Simulation summary

Crystal & Space group & Case & Functional & Remark & Defect formation energy [eV] \\
\hline
ordered In$_{0.5}$Al$_{0.5}$Se & #9 & Ar$_{i}^{×}$, 32-atom cell, from the pure elements & HSE & doubtful: it includes the strain energy of another functional's geometry & 1.95 \\
Hf3Nb3TiC7 & Cm & neutral C interstitial, 42-atom cell, from the pure elements & PET-OMAD-S (machine-learned potential) & - & 2.88 \\
Sn$_3$Zr$_5$S & #193 & V$_{S}^{×}$, 36-atom cell, from the pure elements & PET-MAD-S 1.6 (machine-learned potential) & - & 2.91 \\
Zn$_2$AcPN$_4$ & #121 & V$_{N}^{×}$, 32-atom cell, from the pure elements & r²SCAN & - & 3.57 \\
Ga$_6$PAs$_4$Sb & #25 & Sb$_{Ga}^{×}$ (site 3 of 6), 24-atom cell, from the pure elements & r²SCAN & doubtful & 2.61 \\
ZnCuHfMg & #216 & V$_{Mg}^{×}$, 32-atom cell, from the pure elements & GGA-PBEsol & - & 2.29 \\
AlGa$_5$As$_3$Sb$_3$ & #156 & Al$_{Sb}^{×}$ (next to 1 Al and 3 Ga), 48-atom cell, from the pure elements & PET-OMAD-S (machine-learned potential) & - & 1.69 \\
Cu$_3$Au & #194 & V$_{Cu}^{×}$, 24-atom cell, Au-rich & PET-OMat-S (machine-learned potential) & - & 0.75 \\
W$_2$N (ditungsten nitride) & #194 & Xe$_{i}^{×}$, 24-atom cell, W-rich & r²SCAN+SOC & doubtful: it includes the strain energy of another functional's geometry & 18.43 \\
GaZn$_3$Au$_4$Ba$_2$ & #115 & V$_{Au}^{×}$ (site 1 of 3), 30-atom cell, from the pure elements & PET-MAD-S 1.6 (machine-learned potential) & - & 1.15 \\
ZnSc$_3$O & #221 & V$_{Sc}^{×}$, 40-atom cell, from the pure elements & GGA-PBEsol & - & 1.97 \\
In$_3$Ca$_4$ & #148 & V$_{Ca}^{×}$ (next to 2 Ca and 6 In), 28-atom cell, In-rich & r²SCAN & - & -0.26 \\
Bi$_3$Pd$_{12}$Zr & #123 & O$_{i}^{×}$, 32-atom cell, from the pure elements & SevenNet-0 (machine-learned potential) & - & -0.18 \\
ReOF$_2$ & - & V$_{F}^{×}$ (site 2 of 2) in a sheet, 32-atom cell, from the pure elements & BEEF-vdW & doubtful: it includes the strain energy of another functional's geometry & 3.42 \\
Mo3Ge4Si2 & C2/m & neutral Mo vacancy (next to 5 Ge and 5 Si), 27-atom cell, from the pure elements & GGA-PBEsol & - & 3.11 \\
ZnCd$_5$Mg$_2$S$_8$ & #8 & H$_{i}^{×}$, 32-atom cell, from the pure elements & HSE & doubtful: it includes the strain energy of another functional's geometry & 2.47 \\
SnInCu & #166 & V$_{Cu}^{×}$, 24-atom cell, from the pure elements & OFR2 & doubtful: it includes the strain energy of another functional's geometry & 0.36 \\
Al$_2$GaIn$_2$N$_5$ & #119 & Al$_{In}^{×}$, 50-atom cell, from the pure elements & r²SCAN & - & -3.10 \\
Zn$_6$SeTe$_5$ & #8 & V$_{Te}^{×}$ (site 5 of 5), 36-atom cell, from the pure elements & TM & doubtful: it includes the strain energy of another functional's geometry & 3.19 \\
SrZn2InGa & I4mm & neutral Zn-on-Sr antisite, 25-atom cell, from the pure elements & HSE & doubtful: it includes the strain energy of another functional's geometry & 2.82 \\
TiNbMoCo & F-43m & neutral Nb-on-Co antisite, 32-atom cell, from the pure elements & r²SCAN & doubtful & 0.90 \\
AlZnCu$_2$Sc$_4$ & #166 & V$_{Cu}^{×}$, 32-atom cell, from the pure elements & r²SCAN & - & 1.42 \\
Sn$_7$Ge$_4$Si & #156 & V$_{Ge}^{×}$ (site 3 of 4), 36-atom cell, from the pure elements & r²SCAN & - & 1.97 \\
Cu$_2$Pt$_3$Ba & #191 & V$_{Cu}^{×}$, 36-atom cell, from the pure elements & vdW-DF2 & doubtful: it includes the strain energy of another functional's geometry & 0.00 \\